[DFT-r2SCAN] amorphous In-Ga-Zn oxide (In:Ga:Zn = 2:1:3), Ga atom (neighbours O at 1.78, 1.84 and 1.91 Å; nearest metal In at 3.01 Å; 2.72 Å from the defect) with the most spin in its sphere at an O vacancy (charge +1; the missing O was bonded to 2 In, 1 Ga and 1 Zn; nearest metals In at 2.4 Å, In at 2.4 Å, Zn at 2.5 Å, Ga at 2.7 Å and Ga at 3.2 Å) (remark: a learned potential made the glass; it may ionize in a larger cell; this form is never the stable one in HSE06): local s spin magnetization inside the PAW sphere = 0.044 electrons, p spin population ρp inside the atom's PAW sphere = 0.059 electrons, d component of the site-projected spin magnetisation (PAW sphere) = 0.017 electrons
[optB88-vdW//rev-vdW-DF2] CH2CHNH2(ads) → CHCHNH2(ads) + H(ads) on NiAl(110) with mixed Al/Ni termination (remark: not checked against measurements): reaction energy at infinite separation of the adsorbed species = 0.07 eV
[r2SCAN with a full core hole] a-In–Ga–Zn–O with cation ratio In:Ga:Zn = 5:1:3, O atom (neighbours In at 2.12 Å (which has 6 O), In at 2.15 Å (5 O), In at 2.27 Å (6 O), In at 2.29 Å (6 O)), sample 4, generated by quenching, no defect introduced, smeared by 1 eV, energy axis anchored to the peak position measured for ZnO (remark: such values missed their lab check; a learned potential made the glass): photon energy at which the O K-edge absorption cross section first reaches 0.25 Mb = 531.24 eV, centre of gravity of the oxygen K-edge X-ray absorption spectrum over 528–548 eV = 538.50 eV, X-ray absorption peak energy Ep (O K edge, 1st of 2 peaks) = 533.3 eV, O K-edge absorption peak energy (2nd of 2 peaks) = 538.3 eV
[r2SCAN + harmonic transition-state theory] near-interface oxygen vacancy in a-HfO2/a-In2O3, 0.6 Å into the amorphous In2O3 from interface 1, total charge +1, reaction: H in the O vacancy → the vacancy + H on a nearby anion (remark: one path at one site in one model; only H's modes are counted; no tunnelling; not checked against measurements): kf,H/kf,D at 125 °C = 2.0, kf,H/kf,D at 400 °C = 1.6
[PBEsol ΔSCF on HSE06 geometries] SiO2/GaN stack with interfaces on the polar GaN faces, O atom (bonded to 1 Si at 1.60 Å and 1 Ga at 1.79 Å with an angle of 108°; 2.8 Å into the amorphous SiO2 from the interface at the N face (000-1) of GaN) in a stack (remark: atoms' shifts narrowly missed their lab check; one small model of the interface): EB − ⟨EB⟩ for O 1s (average taken inside the amorphous SiO2) = -1.51 eV, initial-state contribution to the O 1s core-level shift relative to the mean line inside the amorphous SiO2 = -0.73 eV, ΔBE(O 1s) from final-state screening (vs. a-SiO2 interior average) = -0.78 eV
[ωB97X-D3(BJ)] gaseous Ru(SiH3)2(CH3)Cp(CO): molecular dipole moment = 4.12 D
[a mean-field microkinetic model on optB88-vdW//rev-vdW-DF2 (worse than guessing on published processes)] thermal ALD of Ir on Ir(111) from Ir(C2H4)2(acac), then (CH3)2NNH2, doses: 10 Pa for 2 s then 100 Pa for 10 s, with 5 s purges, acac: acetylacetonate (remark: this model missed its lab check; the model has no sink for the precursor's carbon, so any that stays limits growth; no growth of Ir, with solid C favoured; that may be false, as this functional puts deposition too far uphill; not yet steady): net Ir GPC at 100 °C = 0.00 atoms/nm²
[r2SCAN-D4//ωB97X-D3(BJ)] gas-phase dissociative electron attachment e⁻ + NHEt → MeCH=NH + H⁻, parent molecule: ethylaminyl radical (remark: not checked against measurements): 0 K thermochemical limit for the reaction = 0.61 eV
[DD-r2SCAN] cubic CaF2, La_Ca defect, most stable geometry for each charge state (remark: not checked against measurements): ε(+1/0) − Ev = 11.01 eV, pressure coefficient of the (+1/0) transition level relative to the valence band maximum = 16 meV/GPa, pressure derivative of the (+1/0) level depth below the conduction-band minimum = 55 meV/GPa
[PW6B95-D3(BJ)//ωB97X-D3(BJ)] oxidative addition Rh(CH2CHCH2)(CO)(g) + SiH2Cl2(g) → RhH(CH2CHCH2)(SiHCl2)(CO)(g) (remark: the same calculation in ωB97M-V missed its lab check on transition metals' reaction enthalpies; the bond is only partly broken in the product): ΔHr(T = 298 K) = -144.8 kJ mol⁻¹
[r2SCAN+rVV10] initially bare Ru(0001), after adsorbing 23.8 O per nm², removal of one surface atom as RuO3(g), 0.76 nm² cell (remark: not checked against measurements; a rebuilt layer, which a real surface needn't reach; an upper bound; r2SCAN+rVV10's magnetism here may be an artefact): lowest removal energy found among the sites, with any ligands supplied by the surface = 3.91 eV
[HSE06 on r2SCAN geometries] a-In–Ga–Zn–O with cation ratio In:Ga:Zn = 1:2:1, In atom (bonded to 6 O; 3.00 Å from the defect) at interstitial H (charge +1; as a hydroxyl; nearest metals Ga at 2.4 Å, In at 2.6 Å, In at 2.7 Å, In at 2.9 Å and In at 3.0 Å) (remark: such values missed their lab check, which had only other elements; a learned potential made the glass): QCC C_Q for In-115 = -293 MHz
[HSE06 on r2SCAN+rVV10 geometries] tetragonal (P42/nmc) ZrO2 with Al on 6.25% of the cation sites and compensating vacancies on 1.56% of the O sites, stress-free, one quasi-random Zr30Al2O63 cell (remark: the same calculation in r2SCAN+rVV10 missed its lab check): total energy difference with respect to the polar Pca2_1 polymorph = 3.8 meV per formula unit
[transition-state theory on r2SCAN+rVV10] a single Cl adatom on bare TiN(100) (remark: this method missed its lab check on barriers; the program warned about an electronic state): k_hop per path along the easiest direction (T = 25 °C) = 4e+06 s⁻¹, k_hop per path along the easiest direction (T = 100 °C) = 5.6e+07 s⁻¹, k_hop per path along the easiest direction (T = 250 °C) = 1.2e+09 s⁻¹, k_hop per path along the easiest direction (T = 400 °C) = 6.2e+09 s⁻¹
[harmonic transition-state theory on optB88-vdW//rev-vdW-DF2] cyclo[CCH2CHCHCHCHCHCH]* → cyclo[CCHCHCHCHCHCHCH]* + H* on θ-CuAl2(001) with Al termination (remark: the same calculation in rev-vdW-DF2 missed its lab check on barriers): lg(k_fwd/s⁻¹) at 200 °C = 3.2, lg(k_fwd/s⁻¹) at 300 °C = 5.1, lg(k_fwd/s⁻¹) at 400 °C = 6.5, log10 of the reverse rate coefficient in s⁻¹ per surface site at 300 °C, for unit coverages of the reacting species = 6.2
[r2SCAN ΔSCF on r2SCAN+rVV10 geometries] amorphous SiO2 bearing 4.1 silicon-bound CH3 groups per square nanometer, N atom (in a molecule with no bond to the surface; bonded to 2 C and Zr; one of 3 alike) of intact adsorbed ZrCp(NMe2)3, 0.69 nm⁻² coverage (remark: not checked against measurements; one small patch, and a learned potential made the glass): ΔEB(N 1s) vs. gas-phase CpZr[N(CH3)2]3 (N bonded to 2 C and Zr) = -0.53 eV, initial-state part of the N 1s shift (relative to N bonded to 2 C and Zr in gaseous ZrCp(NMe2)3) = 0.16 eV, final-state (screening) part of the N 1s shift (relative to N bonded to 2 C and Zr in gaseous ZrCp(NMe2)3) = -0.69 eV
[transition-state theory with Eckart tunneling on r2SCAN-D4//ωB97X-D3(BJ)] insertion MoF6(g) + SiCl2(g) → Mo(SiCl2F)F5(g) (remark: the same calculation in ωB97M-V missed its lab check on rates; may be far slower at low pressure): base-10 logarithm of the limiting high-pressure rate constant k∞ in cm³ molecule⁻¹ s⁻¹ at 100 °C = -18.2, base-10 logarithm of the limiting high-pressure rate constant k∞ in cm³ molecule⁻¹ s⁻¹ at 200 °C = -17.3, base-10 logarithm of the limiting high-pressure rate constant k∞ in cm³ molecule⁻¹ s⁻¹ at 300 °C = -16.8, base-10 logarithm of the limiting high-pressure rate constant k∞ in cm³ molecule⁻¹ s⁻¹ at 400 °C = -16.3
[DFT-r2SCAN] amorphous InGaO_x (In/Ga = 1/1), O atom (bonded to 2 In and 1 Ga; 3.38 Å from the defect) at an O vacancy holding one H (charge -1; as H on metal; the missing O was bonded to 2 In and 1 Ga; nearest metals In at 1.8 Å, In at 2.1 Å, Ga at 2.1 Å, In at 3.7 Å and Ga at 3.7 Å) (remark: such values missed their lab check; a learned potential made the glass; metals trap two of the electrons, and in HSE06 such forms are almost never as stable as charge +1): ¹⁷O QCC (C_Q) = 4.53 MHz, asymmetry ηQ of the quadrupole coupling tensor = 0.40
[rev-vdW-DF2] the reaction SiI* + H* → HI* + Si* on Si-terminated NiSi2(111): silicon-iodine distance in the activated complex (bond being broken) = 3.47 Å, dTS(I-H), forming bond = 1.94 Å, magnitude of the TS imaginary frequency with the slab atoms held fixed = 62 1/cm, q_ads(TS), net Bader charge = -0.20 e, ZPE correction to Ea,fwd = -0.10 eV
[DFT-r2SCAN] amorphous Ga-Zn oxide (Ga:Zn = 1:1), O vacancy (charge +1; the missing O was bonded to 2 Ga and 2 Zn; nearest metals Ga at 1.7 Å, Zn at 2.0 Å, Ga at 2.5 Å, Zn at 2.7 Å and Zn at 2.9 Å) (remark: not checked against measurements; a learned potential made the glass; this form is never the stable one in HSE06): standard deviation of the full EPR spectrum due to In, Ga and H hyperfine splittings = 74.2 mT, overall ESR hyperfine broadening from In, Ga and H nuclei (standard deviation σ, single dominant nucleus excluded) = 5.0 mT, PR_spin (fraction of cell, ≈160 atoms) = 0.042
[optB88-vdW//r2SCAN+rVV10] clean Si0.5Ge0.5(100)-p(2×2) with buckled dimers, reaction SiH3Me → SiH2Me* + H* (SiH3Me = methylsilane), 1.22 nm² supercell (remark: r2SCAN+rVV10 missed its lab check on barriers; a lower path may exist; one random arrangement of the alloy): surface reaction barrier starting from the adsorbed state = 0.50 eV, ΔE‡ relative to the separated reactants = -0.06 eV
[binary-encounter-Bethe (BEB) theory on Hartree-Fock orbitals with an ωB97M-V threshold] gaseous V(vinyl)Cl3, name: trichloro(vinyl)vanadium (remark: not checked against measurements; its ionization threshold is unsure; Hartree-Fock's electronic state may differ from DFT's): k_ion (Maxwellian electrons, kBT = 2 eV) = 2.9e-16 m³/s, k_ion (Maxwellian electrons, kBT = 3 eV) = 2.7e-15 m³/s, k_ion (Maxwellian electrons, kBT = 5 eV) = 1.9e-14 m³/s, k_ion (Maxwellian electrons, kBT = 10 eV) = 1.1e-13 m³/s
[DFT-PBEsol] SrTiO3 perovskite, (001) film at +0.5% biaxial strain, space group Ima2, pseudocubic axes a ≤ b, single domain at 0 K and fixed strain (remark: the same calculation in r2SCAN+rVV10 missed its lab check; a very soft mode makes the permittivity uncertain normal to the film; the cell is polar, so this may be a frozen ferroelectric's response; its symmetry isn't settled; omits the quantum motion that keeps real SrTiO3 non-polar): minimum eigenvalue of the total (electronic + ionic) dielectric tensor = 100, second-largest principal static dielectric constant = 389, static relative permittivity εr (maximum principal value) = 880
[r2SCAN with half a core hole] a-In–Ga–Zn–O with cation ratio In:Ga:Zn = 1:1:2, O atom (neighbours Zn at 1.99 Å (which has 4 O), In at 2.07 Å (5 O), In at 2.13 Å (6 O), Ga at 2.25 Å (5 O)), sample 3, generated by quenching, no defect introduced, smeared by 1 eV, energy axis anchored to the peak position measured for ZnO (remark: not checked against measurements; a learned potential made the glass): O K-edge XANES peak height (absolute cross section, peak 1 of 2) = 1.23 Mb, σ_peak (O K-edge, 2nd of 2 peaks) = 1.05 Mb